Calculated properties

PBEsol gives randomly placed Co atoms on Si sites in CoSi (P213) (6.2 per 100 lattice sites, or 12% of the Si sites, begun with parallel moments) a closest Si···Si contact of 2.57 Å, a minimum interatomic distance r_min for Si-Co pairs of 2.20 Å and a closest Co···Co contact of 2.30 Å.
PBEsol ΔSCF on r2SCAN+rVV10 geometries predicts that a surface O atom (bonded to H and Al, and to Si of the adsorbate; 0.1 Å below the adsorbate-free surface's top heavy atom) beside intact adsorbed SiH3Cl on a-Al2O3 functionalized with OH at 7.2 groups/nm² (coverage = 0.90/nm2) (remark: its lab check passed, but had no case like this; one small patch, and a learned potential made the glass; the surface is metastable, as it has a lower form; a bond of the surface opens) has a binding energy Eb of the oxygen 1s level with respect to the vacuum level of the surface without adsorbates (calibrated to one measured line) of 538.09 eV and an EB(O 1s) − EB(substrate O 1s) of 2.05 eV.